{"compound": "amorphous In-Zn oxide (In:Zn = 1:5)", "system": "Zn atom (bonded to 4 O at 1.98 to 2.02 Å) (the higher in coupling of 2 such), defect-free, quenched sample 5", "method": "r2SCAN with semicore states", "remark": "such values missed their lab check; a learned potential made the glass", "⁶⁷Zn C_Q [MHz]": 18.9}
{"compound": "amorphous Ga-Zn-O with Ga:Zn = 1:5", "system": "Zn atom (bonded to 4 O; 3.74 Å from the defect) at an O vacancy (charge +2; the missing O was bonded to 2 Ga and 1 Zn; nearest metals Zn at 2.3 Å, Ga at 2.9 Å, Ga at 2.9 Å, Zn at 3.0 Å and Zn at 3.2 Å)", "method": "HSE06 on r2SCAN geometries", "remark": "such values missed their lab check; a learned potential made the glass; includes a lasting rearrangement of the glass", "⁶⁷Zn C_Q [MHz]": 30.3}
{"compound": "amorphous Ga-Zn-O with Ga:Zn = 1:2", "system": "Zn atom (with a share of the trapped electrons; neighbours O at 1.94, 2.11 and 2.26 Å; nearest metal Zn at 2.37 Å; 3.62 Å from the defect) at interstitial H (charge -1; as a hydroxyl; nearest metals Ga at 2.3 Å, Zn at 2.4 Å, Ga at 2.6 Å, Ga at 2.7 Å and Zn at 2.8 Å)", "method": "HSE06 on r2SCAN geometries", "remark": "such values missed their lab check; a learned potential made the glass; it may ionize in a larger cell; metals trap two of the electrons, and in HSE06 such forms are almost never as stable as charge +1", "⁶⁷Zn C_Q [MHz]": -22.4, "asymmetry parameter of the nuclear quadrupole interaction": 0.64}
{"compound": "amorphous In-Zn-O with In:Zn = 1:2", "system": "Zn atom (bonded to 5 O; 3.51 Å from the defect) at interstitial H (charge -1; as H on metal; nearest metals Zn at 1.6 Å, In at 1.8 Å, Zn at 2.3 Å, Zn at 3.3 Å and In at 3.4 Å)", "method": "DFT (r2SCAN)", "remark": "such values missed their lab check; a learned potential made the glass; usually not the lowest form at this charge", "⁶⁷Zn C_Q [MHz]": -18.0, "asymmetry parameter of the nuclear quadrupole interaction": 0.29}
{"compound": "In-Ga-Zn oxide (amorphous, 1:3:6 metal atomic ratio)", "system": "Zn atom (bonded to 4 O; 2.42 Å from the defect) at interstitial H (charge -1; as a hydroxyl; nearest metals Zn at 2.4 Å, Ga at 2.4 Å, Ga at 2.6 Å, Ga at 2.8 Å and Zn at 3.1 Å)", "method": "DFT (r2SCAN)", "remark": "such values missed their lab check; a learned potential made the glass; metals trap two of the electrons, and in HSE06 such forms are almost never as stable as charge +1; the sign means little, as η is near 1", "⁶⁷Zn C_Q [MHz]": 19.3, "asymmetry parameter of the nuclear quadrupole interaction": 0.99}
{"compound": "In-Ga-Zn oxide (amorphous, 2:1:3 metal atomic ratio)", "system": "Zn atom (bonded to 4 O; 2.34 Å from the defect) at interstitial H (charge +1; as a hydroxyl; nearest metals Zn at 2.3 Å, Ga at 2.5 Å, Ga at 2.6 Å, In at 2.6 Å and In at 2.9 Å)", "method": "LAK on r2SCAN geometries", "remark": "such values missed their lab check; a learned potential made the glass", "⁶⁷Zn C_Q [MHz]": 21.9}
{"compound": "amorphous Ga-Zn-O with Ga:Zn = 1:1", "system": "Zn atom (bonded to 4 O; 3.16 Å from the defect) at interstitial H (charge -1; as a hydroxyl; nearest metals Zn at 2.5 Å, Zn at 2.6 Å, Zn at 3.0 Å, Ga at 3.0 Å and Zn at 3.2 Å)", "method": "LAK on r2SCAN geometries", "remark": "such values missed their lab check; a learned potential made the glass; metals trap two of the electrons", "⁶⁷Zn C_Q [MHz]": 25.1}